Q: What does PBEsol ΔSCF on r2SCAN+rVV10 geometries give for an O atom (bonded to C, and to Mg of the surface; one of 2 alike) of intact adsorbed CoCp(CO)2 on pristine MgO (100) facet (at a coverage of 0.71/nm²) (remark: its lab check passed, but had no case like this; less sure, as electrons probably drifted into a level that the hole pulls down)?
A: The core-level O 1s binding energy (from the vacuum level of the adsorbate-free surface, calibrated to one measured line) is 538.68 eV and the core-level O 1s binding-energy shift (relative to the substrate's own line) is 4.65 eV.

Q: What does harmonic transition-state theory on rev-vdW-DF2 give for the decomposition of adsorbed MoI3 to adsorbed MoI2 and adsorbed I on the silicon-terminated (10-11) face of hexagonal MoSi2 (remark: this method missed its lab check on barriers; the surface itself rearranges; no saddle, as the path falls straight to the products)?
A: The log10 of the forward rate constant in s⁻¹ (200 °C) is 12.7, the log10 of the forward rate constant in s⁻¹ (300 °C) is 12.7, the log10 of the forward rate constant in s⁻¹ (400 °C) is 12.6 and the log10 of the backward rate constant in s⁻¹ (300 °C, per site at unit coverages) is 9.0.

Q: What does ωB97X-D3(BJ) give for gaseous Pt(OH)(dmap)⁻ (doublet, anion of: (1-dimethylamino-2-propoxo)(hydroxo)platinum)?
A: The zero-point energy is 5.022 eV.

Q: What does HSE give for interstitial H near the interface of pseudomorphic Ge on Si(001) (4.1 Å into the Si from interface 1, bonded to 2 Si at charge +1, bonded to 1 Si at charge -1, Fermi level at the VBM of Ge, against H2 molecules) (remark: one site in one model; not checked against measurements)?
A: The formation energy (charge 0) is 1.81 eV and the formation energy (charge -1) is 1.47 eV.

Q: What does r2SCAN ΔSCF on r2SCAN+rVV10 geometries give for an I atom (bonded to Si of the surface) of reacted SiH2I2 (split into FH2ISi (with F from the slab, with no bond to the surface) and I (on Si)) on 2×1-reconstructed Si(100) slab with both atoms of every dimer singly F-terminated (at a coverage of 0.85/nm²) (remark: its lab check passed, but had no case like this; other products may be lower)?
A: The core-level I 3d5/2 binding energy (from the vacuum level of the adsorbate-free surface, calibrated to one measured line) is 625.74 eV.

Task: estimate the rev-vdW-DF2//r2SCAN+rVV10 result for the surface obtained by adsorbing 3.4 HCl per nm² on bare a-InGaZnO4 (1.16 nm² surface cell) (remark: a rebuilt layer, which a real surface needn't reach; one patch of a glass that a learned potential made).
Answer: shift of the vacuum level from the unmodified surface (against the potential deep in the slab) -0.31 eV

Task: estimate the rev-vdW-DF2 result for the reaction AlH(CH3)2* → AlH(CH3)* + CH3* on Al/Ir-terminated IrAl(110) precovered with 7.8 Cl per nm² (1.02 nm² cell) (remark: this method missed its lab check on clean surfaces' barriers; an adsorbed state may be short-lived; it may split as it lands; the saddle has no imaginary mode on a rigid slab; the surface itself rearranges; the layer rearranges into a higher form than its reference, and a lower one may exist; the barrier may be too low, as DFT didn't follow the whole path).
Answer: activation barrier from the adsorbed reactant 0.68 eV

Task: estimate the LAK on r2SCAN geometries result for a Zn atom (bonded to 4 O; 3.98 Å from the defect) at an O vacancy holding two H (charge 0; as two H on metals; the missing O was bonded to 4 Zn; nearest metals Zn at 2.0 Å, Zn at 2.1 Å, Zn at 2.4 Å, Zn at 2.8 Å and Zn at 2.9 Å) in amorphous Ga-Zn-O with Ga:Zn = 1:5 (remark: such values missed their lab check; a learned potential made the glass; includes a lasting rearrangement of the glass).
Answer: quadrupole coupling C_Q of ⁶⁷Zn -18.0 MHz

Q: What does r2SCAN on HSE06 geometries give for Li on Al's site next to a vacancy of N in wurtzite AlN (space group P63mc) (charge +2, spin 1/2, about Cs symmetry, nucleus: Al with 4 N at 1.87 to 1.88 Å, 1.88 Å from the atom with the most spin) (remark: the isotropic part lacks core polarization)?
A: The isotropic ²⁷Al hyperfine coupling a is -26.1 MHz and the axial ²⁷Al hyperfine coupling b (A∥ = a + 2b) is 1.04 MHz.

Task: estimate the r²SCAN result for a C dangling bond with three Si neighbors and an added S atom near the polar 4H-SiC/SiO2 interface (in the 4H-SiC, 1.0 Å away from interface 2 with SiO2, C face (000-1)) (remark: one site in one model; a lower structure may be missing; the same calculation in HSE06 missed its lab check).
Answer: transition level above valence band of 4H-SiC (+1/0) 0.27 eV and transition level above valence band of 4H-SiC (0/-1) 1.24 eV

Q: What does DD-PBE0 on HSE06 geometries give for Ag_Ga in zincblende gallium monoarsenide (space group F-43m) (charge -1, spin 1/2, about C1 symmetry, nucleus: As with 3 Ga at 2.42 to 2.44 Å and 1 Ag at 2.55 Å, with the most spin) (remark: sensitive to the k-mesh; rough, as it's sensitive to the k-mesh)?
A: The quadrupole coupling eQVzz/h of ⁷⁵As is 26.9 MHz.

Q: What does rev-vdW-DF2 give for the dissociation of AlH(CH3)2* into AlH(CH3)* and CH3* on the Al-terminated Al3Ta(110) slab precovered by CH3O at 8.6 per nm² (surface cell area 1.4 nm²) (remark: this method puts whole depositions too far uphill; the surface itself rearranges; the layer rearranges into a higher form than its reference, and a lower one may exist; an adsorbed state may be short-lived; the layer rearranges into a lower form than its reference; the layer has a lower arrangement that the search missed)?
A: The reaction energy (each species adsorbed separately) is 0.03 eV.

Q: What does r²SCAN give for C_O point defect close to the interface of amorphous HfO2 on amorphous InGaZn4O7 (depth in a-HfO2 = 0.2 Å, relative to interface 1) (remark: one site in one model; a metastable level in HSE06; includes a wider rearrangement of the stack; an unsure charge correction; its depth differs with its charge; the same calculation in HSE06 missed its lab check)?
A: The transition level above valence band of amorphous InGaZn4O7 (+5/+4) is 0.55 eV.

Q: What does r2SCAN+rVV10 + harmonic transition-state theory on rescaled r2SCAN geometries and vibrations give for diffusion of interstitial boron in hexagonal hafnium metal (Hf) (space group P6_3/mmc) (direction of minimum diffusion coefficient: [001]) (remark: the same calculation in r2SCAN missed its lab check on diffusivities)?
A: The log10 of the diffusivity in m²/s (100 °C) is -35.3, the log10 of the diffusivity in m²/s (400 °C) is -22.1, the log10 of the diffusivity in m²/s (800 °C) is -16.0, the activation energy of diffusion (Arrhenius slope at 400 °C) is 2.19 eV and the log10 of the diffusion prefactor D0 in m²/s (400 °C) is -5.7.

Q: What does HSE give for Co substituting for Mo next to O substituting for S in free-standing single-layer 2H-MoS2 (remark: such sites, shapes and spins missed their lab check)?
A: The distance from the O atom to its nearest neighbour, Mo (charge -1) is 1.96 Å, the Bader charge of the O atom (charge -1) is -1.07 e, the net spin moment (charge -2) is 5 μB, the distance from the Co atom to its nearest neighbour, O (charge -2) is 2.13 Å, the Bader charge of the Co atom (charge -2) is 1.04 e and the distance from the O atom to its nearest neighbour, Mo (charge -2) is 1.99 Å.

Task: estimate the r²SCAN result for the O_i–Zr_Si pair in alpha-quartz silicon(IV) oxide (net magnetization 1 μB (q = -1), 0 μB (q = -2), metastable geometry for q = -2) (remark: such energies were too low in their lab check).
Answer: vertical emission energy if radiative (electron capture at charge -1) 0.72 eV, vertical photoionization energy (electron release from charge -2) 4.78 eV, vertical emission energy if radiative (hole capture at charge -2) 1.83 eV and vertical photoionization energy (hole release from charge -1) 5.88 eV

Q: What does r²SCAN give for an added B atom in a-Ru50Zr50 (inserted into the largest voids, then relaxed, average over sites) (remark: this method missed its lab check; a learned potential made the glass; single hops understate the barrier to diffusion)?
A: The barrier of the easiest single hop is 0.72 eV.

Task: estimate the HSE06+D3(BJ)//r2SCAN+rVV10 result for Re_1 on monolayer WS2 (not reacted with the substrate) (remark: the same calculation in r2SCAN+rVV10 missed its lab check; the intact adatom is only metastable).
Answer: binding energy against the free atom (positive if bound) 1.08 eV

Task: estimate the HISS result for Ni_Ti in antiferrodistortive strontium titanium trioxide (N↑ − N↓ equivalent to 0 μB at q = 0 and 1 μB at q = -1) (remark: one charge is never the lowest (negative U); the carrier changes its orbital on the way; depends on the cell's size; may include a distortion of the host itself; from an extrapolated curve; such barriers missed their lab check, and real ones can be far lower).
Answer: classical capture barrier from the configuration-coordinate curves (electron capture at charge 0) 0.53 eV

Q: What does r2SCAN ΔSCF on r2SCAN+rVV10 geometries give for a surface O atom (bonded to 4 La; 1.1 Å below the adsorbate-free surface's top heavy atom) beside reacted H2S (split into SH (on La) and H (on O)) on clean hexagonal La2O3(0001) (at a coverage of 0.83/nm²) (remark: its lab check passed, but had no case like this; other products may be lower; a little less sure, as it converged slowly)?
A: The core-level O 1s binding energy (from the vacuum level of the adsorbate-free surface, calibrated to one measured line) is 532.87 eV.

Q: What does HSE give for a Si atom (bonded to 3 O at 1.63 to 1.70 Å and 1 Si at 2.40 Å; 1.3 Å from the defect's centre; 0.7 Å into the amorphous SiO2 from the interface) at an O vacancy (charge 0; 1.9 Å into the amorphous SiO2 from the interface) in a stack of orthorhombic Hf0.5Zr0.5O2(100) on amorphous SiO2 (remark: one small model of the interface; the alloy is an ordered stand-in)?
A: The intrinsic-atomic-orbital (IAO) charge of Si (ground state) is 1.29 e.

Task: estimate the HSE06 ΔSCF on r2SCAN+rVV10 geometries result for a surface Ga atom (bonded to 3 N, and to F of the adsorbate; 0.1 Å below the adsorbate-free surface's top heavy atom) beside intact adsorbed MoF6 on bare GaN(10-10) (coverage 1.01 per nm²) (remark: its lab check passed, but had no case like this; its calibration, in a metal, may not carry over).
Answer: core-level Ga 2p3/2 binding energy (from the vacuum level of the adsorbate-free surface, calibrated to one measured line) 1122.05 eV

Q: What does r²SCAN give for He bound to the Al vacancy in cubic ScAl (space group Pm-3m) (8 Sc and 6 Al around the helium atom) (remark: not checked against measurements)?
A: The binding energy of interstitial He to the vacancy (positive if they attract, without zero-point energy) is 1.42 eV and the binding energy of interstitial He to the vacancy (positive if they attract, with zero-point energy) is 1.48 eV.

Task: estimate the LC-ωPBE-D3(BJ)/SMD//B3LYP-D4 with no outer waters result for the conversion of [Ti(PO4)(OH)3(H2O)]²⁻ and H3PO4 to [Ti(HPO4)2(OH)2(H2O)]²⁻ and H2O in the aqueous phase (ligand, in any protonation state: phosphate) (remark: not checked against measurements, and ωB97M-V/SMD's mean absolute error on binding constants is 9.3 log units).
Answer: log10 of the equilibrium constant at 25 °C 14.2